DFT results

Compound & Symmetry & System & Functional & Remark & Result \\
\hline
splitting of C$_2$H$_5$* into CH$_3$* and CH$_2$* on the RuAl(100) surface with aluminum as the outermost layer & - & - & harmonic transition-state theory on RPBE//rev-vdW-DF2 & - & log10 of the rate constant of the forward reaction in s⁻¹ at 200 °C -10.9; log10 of the rate constant of the forward reaction in s⁻¹ at 300 °C -6.7; log10 of the rate constant of the forward reaction in s⁻¹ at 400 °C -3.6; log10 of the reverse rate coefficient in s⁻¹ per surface site at 300 °C, for unit coverages of the reacting species -4.4 \\
pristine (001) facet of monoclinic-phase WO$_3$ & - & ordered monolayer of the phosphonic acid C12H11O3P (R-PO(OH)2 → RPO3H* + H*, R = biphenyl-4-yl, H* on a surface anion), 1.84 molecules per nm², 1 per cell & rev-vdW-DF2 & this kind of calculation missed its lab check; such tilts were far too large; protons moved, so the layer isn't quite the equation's product & tail-group tilt (from surface normal) 67 ° \\
Co3 cluster adsorbed on clean TiC(100) & - & lowest form found, unreacted with the surface & RPBE & the same calculation in r2SCAN+rVV10 missed its lab check & average adatom–adatom binding energy per atom of the cluster, isolated-adatom reference (positive = attractive) 0.60 eV; E$_{detach}$ (one atom to an isolated adatom) 1.09 eV; E$_{form}$ per atom (vs. bulk metal) 1.18 eV; average energy per atom needed to remove all atoms of the cluster from the surface to vacuum as free atoms 3.17 eV \\
CuAu-I Ga$_{0.5}$Al$_{0.5}$As & - & point defect P$_{\mathrm{Al}}$, an ordered alloy & r2SCAN with HSE06 band edges & - & maximum stable charge state 2 e \\
initially adsorbate-free Cu(111) slab with H added at an areal density of 4.6 nm⁻² & - & recoil ejection of H from the surface, kick along the outward normal to the H atom, which has 3 H-Cu bonds to the surface and is outermost, 0.66 nm² cell at 0 K, one trajectory after a recoil of 2.782 eV & r2SCAN molecular dynamics & - & restoring force F acting on the recoiling H atom at 2.41 fs 1.71 eV/Å; restoring force F acting on the recoiling H atom at 5.31 fs 1.91 eV/Å; restoring force F acting on the recoiling H atom at 9.61 fs 0.84 eV/Å; restoring force F acting on the recoiling H atom at 15.12 fs 0.36 eV/Å \\
cubic indium phosphide & No. 216 & point defect C$_{\mathrm{P}}$, charge -1 & HSE06 & - & carbon–indium distance for the 4 closest indium neighbors 2.24 Å; stretching force constant between carbon and each of its 4 nearest indium atoms 6.8 eV/Å² \\
iridium & No. 225 & Ir-site Ca at the (111) ISF & RPBE on r2SCAN geometries & not checked against measurements & E$_{seg}$ at the site nearest the fault plane, negative for binding -0.383 eV \\
the reaction MoOCl4* → MoOCl3* + Cl* on Si-terminated Mo5Si3(110) & - & - & RPBE//rev-vdW-DF2 & it probably has a faster way to split & activation energy (E$_a$) relative to the adsorbed reactant state 0.06 eV; saddle-point energy with respect to the gaseous reactant -1.46 eV \\
the reaction Ta(NH3)F2* → Ta(NH2)F2* + H* on N-terminated ε-TaN(10-11) & - & - & RPBE//rev-vdW-DF2 & - & activation energy (E$_a$) relative to the adsorbed reactant state 0.81 eV \\
star-C4 adsorbed on Al-terminated Al3Ta(110) & - & star-C4: three bare carbon atoms around a fourth & rev-vdW-DF2 & this method missed its lab check & formation energy w.r.t. CH$_4$(g) + H$_2$(g) 7.40 eV \\
polar o-ZrO$_2$ with 6.25% of the cations replaced by Sc and 1.56% of the O sites left vacant as compensation & - & (001) film at -2% biaxial strain, one quasi-random Zr30Sc2O63 cell, uniform polarization reversal with oxygen crossing the cation planes, through Pbcm & r2SCAN+rVV10 & not checked against measurements; the band's highest image may be no saddle & ferroelectric switching barrier 119.1 meV per formula unit \\
wurtzite ZnO & P63mc & F on O's site next to S on O's site, charge +1, atom: F with 4 Zn at 2.16 to 2.17 Å, part of the defect & r2SCAN & - & F Bader charge q (ground state) -0.80 e \\
the aqueous half-reaction [Cu(H2NSO3)(H2O)5]⁺ + e⁻ ⇌ [Cu(H2NSO3)(H2O)3] + 2 H2O & - & ligand, in any protonation state: sulfamate & LC-ωPBE-D3(BJ)/SMD//B3LYP-D4 with no outer waters and a literature proton hydration energy & the same calculation in ωB97M-V/SMD missed its lab check; the method's mean absolute error on like measurements is 0.44 V & standard potential E° vs. SHE 0.76 V \\
gaseous ZnEt(iPr) & - & name: ethyl(isopropyl)zinc & binary-encounter-Bethe (BEB) theory on Hartree-Fock orbitals with an ωB97M-V threshold & not checked against measurements & k$_{iz}$ (Maxwellian, T$_e$ = 2 eV) 5e-16 m³/s; k$_{iz}$ (Maxwellian, T$_e$ = 3 eV) 3.6e-15 m³/s; k$_{iz}$ (Maxwellian, T$_e$ = 5 eV) 2.2e-14 m³/s; k$_{iz}$ (Maxwellian, T$_e$ = 10 eV) 1.2e-13 m³/s \\
amorphous In-Ga oxide (In:Ga = 1:1) & - & O atom (bonded to 3 In and 1 Ga at 1.87 to 2.26 Å), defect-free, quenched sample 3 & r2SCAN & such values missed their lab check; a learned potential made the glass & NQCC C_Q for ¹⁷O -2.27 MHz; EFG asymmetry parameter η 0.13 \\
non-crystalline In–Ga–Zn oxide with [In]:[Ga]:[Zn] = 1:3:6 & - & O atom (bonded to 2 Ga and 1 Zn; 3.08 Å from the defect) at an O vacancy holding two H (charge +2; as one H on metal and a hydroxyl; the missing O was bonded to 1 Ga and 3 Zn; nearest metals Ga at 1.8 Å, Zn at 2.1 Å, Zn at 2.3 Å, Zn at 2.8 Å and Zn at 3.3 Å) & HSE06 on r2SCAN geometries & such values missed their lab check; a learned potential made the glass; the structure isn't a minimum in HSE06 & NQCC C_Q for ¹⁷O 5.53 MHz \\